DFT results

LDA gives the Ti4O5 (100) surface (I4/m, No. 87) (10.0 Å thick) (remark: doubtful: it includes the strain energy of another functional's geometry) a specific surface energy of 1.81 J m⁻².
MACE-MPA-0 (machine-learned potential) gives rhenium on the molybdenum site in W2MoSi6 (C222, No. 21) (substituted fraction x = 1/4) an energy of substitution of 0.79 eV.